| Compound | Symmetry | Theory | Result |
|---|---|---|---|
| orthorhombic Ir$_2$CoW | #38 | r²SCAN | largest spin moment within a sphere 1.60 μB; best other order less best altermagnet -115 meV per magnetic atom |
| triclinic Ti$_8$MgO$_{16}$ | #1 | r2SCAN+U | mean electron mass 6.30 m_e |
| ScVAu4 | P4/mmm | r²SCAN | net moment 0.00 μB/atom |
| Mg14CoAlO16 | Pmmm | r2SCAN+U | gap slope with pressure 40.3 meV/GPa; calculated gap slope with log volume -6.80 eV; log moment slope with log volume -0.01; hydrostatic bulk modulus 169 GPa |
| RbCaCoCl5 | C2/c | r2SCAN+U+rVV10 | effective density of valence states at 300 K 7.6e+20 per cm³; distance to the next valence band of its spin 0.00 eV; distance to the valence top of the other spin 0.18 eV |
| beta-brass (CuZn) | Pm-3m | r²SCAN | absorption of a small sphere in water (400 to 700 nm) 27 μm²/μm³; absorption of a small sphere in water (700 to 1350 nm) 0.40 μm²/μm³ |
| orthorhombic Sr$_2$KF$_6$ | #71 | r²SCAN | mean Bader basin volume (K) 19.6 Å³; mean Bader basin volume (Sr) 16.5 Å³; mean Bader basin volume (F) 16.3 Å³ |
| tetragonal IrRh$_4$ | #87 | r²SCAN | mean Bader charge (Rh) 0.04 e; mean Bader charge (Ir) -0.15 e |
| monoclinic Ag$_2$Na$_3$KAs$_2$ | #6 | r²SCAN | electrons per atom (filled shells, As 4p) 4.5; band centre from the valence band top (filled shells, As 4p) -1.28 eV |
| orthorhombic Al$_2$CuLa | #63 | r²SCAN | reflectance (450 nm) 52 %; reflectance (550 nm) 50 %; reflectance (633 nm) 51 %; reflectance (650 nm) 51 % |
| tetragonal W$_4$ThNa$_4$O$_{16}$ | #88 | r²SCAN | elastic constant (C16) -5.0 GPa |
| monoclinic AuPd$_6$La$_2$B | #12 | r²SCAN | reflectance (450 nm) 46 %; reflectance (550 nm) 49 %; reflectance (633 nm) 53 %; reflectance (650 nm) 54 % |
| trigonal Nb$_6$ZnTe$_8$ | #147 | r²SCAN | electrons per atom (filled shells, Zn 3d) 10; band centre from the Fermi level (filled shells, Zn 3d) -6.52 eV; electrons per atom (filled shells, Nb 4d) 4.4; band centre from the Fermi level (filled shells, Nb 4d) -2.30 eV; electrons per atom (filled shells, Te 5s) 1.7; band centre from the Fermi level (filled shells, Te 5s) -11.82 eV |
| Zr4SiSb7 | Pm | r²SCAN | states at Fermi level with spin-orbit coupling 0.25 per eV per atom |
| tetragonal InCo$_4$Yb$_7$Ge$_{12}$ | #83 | r²SCAN | quadrupole coupling size (In) 166 MHz; highest NQR line (In) 27.7 MHz |
| orthorhombic Au$_{11}$Sr$_3$ | #71 | r²SCAN | plasma frequency 3.99 eV; rms Fermi velocity 7.43 ×10⁵ m/s; resistivity times mean free path 24.9 ×10⁻¹⁶ Ω m²; lowest plasma frequency 3.41 eV; highest plasma frequency 4.90 eV; resistivity times mean free path along best axis 17.1 ×10⁻¹⁶ Ω m² |